formula	symmetry	case	method	remark	result
α-magnesium sesquicarbide	-	Zn_C (2-fold site), 1 out of 24	DFT-r2SCAN	-	net μ_spin per cell 2 Bohr magnetons; largest local spin magnetic moment μ_spin 0.261 Bohr magnetons
ZrCr2Al4	I4/mmm	(101) surface, 11.8 Å film	DFT-PBEsol	-	work function Φ 4.55 eV
NpB6 (neptunium hexaboride)	P4/mmm	V_Np⁰, boron-rich, 28 atoms/cell	BLYP	-	defect formation energy -0.43 eV
FeRh2Al8	-	(001) film, about 11 Å thick (on the ordered crystal's own axes), with Ga for the outermost Al	HISS	-	computed bandgap energy 0.00 eV
AgPd	P-6m2	-	DFT-r2SCAN	-	ΔE_f -0.07 eV/atom
FeSbV	P63/mmc	(11-20) surface, slab thickness = 4.3 Å	PBEsol+DMFT	-	maximum PM-phase persistent d-shell moment 1.412 Bohr magnetons; highest instantaneous on-site magnetic moment of the d electrons 2.173 Bohr magnetons; mass enhancement m*/m 2.564
AgCuF3	Pnma	(001) surface, slab thickness = 8.3 Å	DFT-PBEsol	-	mean distance to the closest neighbouring atom 1.986 Å; geometric slab thickness excluding atomic radii 7.338 Å; smallest interatomic separation 1.838 Å
Ni6Pt	R-3m	(11-20) surface, slab thickness = 6.4 Å	DFT-PBEsol	-	density of states N(E) averaged over approximately E_F ± 0.2 eV 1.731 states/eV per atom; spin polarisation in the vicinity of the Fermi level -73.95 %; largest local spin magnetic moment μ_spin 0.841 Bohr magnetons
Ga2LaMgNi2	P-3m1	(11-20) surface, slab thickness = 8.4 Å	HSE12s	-	work function Φ 3.78 eV
CuPd2V	Fmmm	Cr_V, 1 out of 8	DFT-PBEsol	-	substitutional energy 0.67 eV
PtSSe3Sn	P3m1	V_Sn⁰, 24-atom cell, μ_i = μ_i(pure element)	r2SCAN+D3(BJ)	-	defect formation energy 4.68 eV
AlAs4Ga3In2Sb2	P1	-	DFT-HSE06	-	ΔE_f -0.37 eV/atom
HfSeTi2	Cmcm	-	DFT-PBEsol	-	ΔE_f -0.74 eV/atom
CrISe	P21/m	two-dimensional crystal, 2L	rVV10	-	valence band maximum below the vacuum level 5.33 eV
CdPbRb2	Cmcm	-	DFT-r2SCAN	-	mean atomic volume 43.0 Å3/atom
AgAlLaY	P4mm	(110) surface, slab thickness = 5.0 Å	DFT-HSE06	doubtful: it includes the strain energy of another functional's geometry	surface energy per unit area 0.98 J/m2
Pt9SnZn2	P4/mmm	Au_Pt (site 1 of 4), 1 out of 18	HISS	-	density of states N(E) averaged over approximately E_F ± 0.4 eV 0.453 states/eV per atom
Al4CoRh2	P4/mmm	-	PBEsol+DMFT	-	maximum PM-phase persistent d-shell moment 0.264 Bohr magnetons; highest instantaneous on-site magnetic moment of the d electrons 1.381 Bohr magnetons
Ge2IrMgSr	I-4m2	Ge_i⁰, 25-atom cell, μ_i = μ_i(pure element)	DFT-PBEsol	doubtful: the cell, or its vacuum, may be too small for this result	defect formation energy 1.51 eV
Pb5Se2Te3	C2/m	In substituting for Pb (next to 6 Se), 1 in 15	DFT-r2SCAN	-	substitutional energy 0.69 eV
Ge3LaRu	I4mm	(100) surface, slab thickness = 8.8 Å	r2SCAN+SOC	-	density of states N(E) averaged over approximately E_F ± 0.2 eV 0.465 states/eV per atom
CuMo	P4/mmm	W_Mo, 1 out of 16	mBEEF	doubtful: it includes the strain energy of another functional's geometry	substitutional energy 0.24 eV
LiNbO3-type LiO3U	-	(11-20) surface, slab thickness = 5.4 Å	DFT-HSE06	-	net magnetization 0.20 μB/atom
InMg3Pd	-	film with its surfaces parallel to the (001) planes, ~9 Å thick, indexed on the ordered crystal's axes, outermost In replaced by Tl	DFT-PBEsol	-	mean distance to the closest neighbouring atom 2.736 Å; height difference Δz between the highest and lowest atoms 6.971 Å; minimum distance d_min from a substitution site to any atom in the rest of the slab 2.997 Å